Mo2C [Pnnm] was studied in PET-MAD-S 1.6 (machine-learned potential), where its formation energy equals -0.2 eV/atom. When Mo2C (hexagonal, P63/mmc) is measured, the formation enthalpy is -11 kcal/mol.

Sb_{Sn} (site 3 of 3) in BiSn5Mg6 [C2/m] (1 in every 10 substituted) was studied in BEEF-vdW (remark: doubtful: it includes the strain energy of another functional's geometry), where its substitution energy equals 0.0 eV.

Within PBEsol+SOC, Rh2NdP2 [P4/nmm] is found to have a calculated band gap of 0.0 eV.

Within HSEsol, S substituting for Br in RhTe6Br3 [R-3c] (1 in 12) is found to have a calculated widest gap near the Fermi level of 1.321 eV, a net spin moment of the cell of 1 μB and a largest spin moment on one atom of 0.129 μB.

ZnPt2IrSc4 [R-3m] was studied in optPBE-vdW, where its density of states within about 0.4 eV of the Fermi level equals 0.638 states/eV per atom.

V_{Mo}× (site 1 of 2) in Mo3Ta5 [P4/mmm] (periodic cell with 32 atoms) was studied in HSE06 hybrid DFT, where its density of states within about 0.4 eV of the Fermi level equals 0.722 states/eV per atom.

Within PBEsol+DMFT, Mg_{Mn} in CdFe2Mn [P4/mmm] (1 in every 8 substituted) is found to have a largest lasting moment of a d shell in the paramagnet of 3.551 μB and a largest instantaneous moment of a d shell of 3.686 μB.

La4SiGeBr4 [P2/m] was studied in MACE-MPA-0+D3(BJ) (machine-learned potential), where its bulk modulus equals 21 GPa.